DFT results

Ag12ZnSn3 (space group P4/mmm) by DFT (r2SCAN) → shear elastic modulus 21.3 GPa, modulus of elasticity 59.2 GPa, Poisson's ratio 0.39, mass per unit volume 9.75 g cm⁻³, B 91.2 GPa, universal elastic anisotropy (AU) 1.7
Y2Al3Si2 (space group C2/m) by DFT (r2SCAN) → shear elastic modulus 70.9 GPa, modulus of elasticity 169 GPa, Poisson's ratio 0.19, mass per unit volume 3.92 g cm⁻³, B 91.3 GPa, universal elastic anisotropy (AU) 0.18
Ba2PdCuBi2 (space group P-6m2) by r²SCAN+rVV10 → shear elastic modulus 24.0 GPa, modulus of elasticity 61.9 GPa, Poisson's ratio 0.29, mass per unit volume 7.74 g cm⁻³, B 46.7 GPa, universal elastic anisotropy (AU) 0.28
PrTe2Se (space group Cmcm) by r²SCAN+rVV10 → shear elastic modulus 26.1 GPa, modulus of elasticity 66.2 GPa, Poisson's ratio 0.27, mass per unit volume 6.70 g cm⁻³, B 41.7 GPa, universal elastic anisotropy (AU) 2.3
tantalum digermanide (space group I4/mmm) by DFT (r2SCAN) → shear elastic modulus 134 GPa, modulus of elasticity 316 GPa, Poisson's ratio 0.18, mass per unit volume 11.2 g cm⁻³, B 162 GPa, universal elastic anisotropy (AU) 0.61; vs expt.: TaGe2 (CrSi2 type, P6222): density 11.392 g/cm³ (X-ray density)
Al2GeTe (space group I-42d) by r²SCAN+rVV10 → shear elastic modulus 32.5 GPa, modulus of elasticity 82.1 GPa, Poisson's ratio 0.26, mass per unit volume 3.98 g cm⁻³, B 57.4 GPa, universal elastic anisotropy (AU) 0.47
C16H38I2N4O2 (space group P-1) by r²SCAN+rVV10 → shear elastic modulus 6.4 GPa, modulus of elasticity 16.5 GPa, Poisson's ratio 0.29, mass per unit volume 1.77 g cm⁻³, B 13.2 GPa, universal elastic anisotropy (AU) 0.99
HfFe5B2 (space group Immm) by DFT (r2SCAN) → shear elastic modulus 117 GPa, modulus of elasticity 296 GPa, Poisson's ratio 0.26, mass per unit volume 9.01 g cm⁻³, B 207 GPa, universal elastic anisotropy (AU) 1.1
Ti3AsN (space group Cmcm) by DFT (r2SCAN) → shear elastic modulus 104 GPa, modulus of elasticity 263 GPa, Poisson's ratio 0.26, mass per unit volume 5.83 g cm⁻³, B 182 GPa, universal elastic anisotropy (AU) 0.49
LaYZnGa (space group F-43m) by DFT (r2SCAN) → shear elastic modulus 36.6 GPa, modulus of elasticity 91.3 GPa, Poisson's ratio 0.25, mass per unit volume 6.08 g cm⁻³, B 60.3 GPa, universal elastic anisotropy (AU) 0.54
Sr2Rh2Cu (space group Immm) by DFT (r2SCAN) → shear elastic modulus 29.7 GPa, modulus of elasticity 78.1 GPa, Poisson's ratio 0.31, mass per unit volume 6.66 g cm⁻³, B 67.5 GPa, universal elastic anisotropy (AU) 0.56
BiCrTeO6 (space group P-31c) by r²SCAN+U → shear elastic modulus 71.5 GPa, modulus of elasticity 185 GPa, Poisson's ratio 0.30, mass per unit volume 6.95 g cm⁻³, B 147 GPa, universal elastic anisotropy (AU) 0.51
Ag2ScF6 (space group Pnnm) by DFT (r2SCAN) → shear elastic modulus 9.2 GPa, modulus of elasticity 25.4 GPa, Poisson's ratio 0.37, mass per unit volume 4.27 g cm⁻³, B 22.4 GPa, universal elastic anisotropy (AU) 3.8
V3InC (space group Cmcm) by DFT (r2SCAN) → shear elastic modulus 83.3 GPa, modulus of elasticity 210 GPa, Poisson's ratio 0.26, mass per unit volume 6.79 g cm⁻³, B 141 GPa, universal elastic anisotropy (AU) 0.40
Sc3Te4 (space group Pbam) by r²SCAN+rVV10 → shear elastic modulus 33.8 GPa, modulus of elasticity 81.7 GPa, Poisson's ratio 0.21, mass per unit volume 5.38 g cm⁻³, B 46.9 GPa, universal elastic anisotropy (AU) 0.18
laurionite-type lead iodide hydroxide by DFT (r2SCAN) → shear elastic modulus 11.2 GPa, modulus of elasticity 29.1 GPa, Poisson's ratio 0.30, mass per unit volume 6.59 g cm⁻³, B 24.5 GPa, universal elastic anisotropy (AU) 0.20; vs expt.: density 6.827 g/cm³ (iodolaurionite, single crystal, 288 K, specific gravity)